[SG4] NaRbSb2S4 [C2]: volume per atom = 28.4 Å³/atom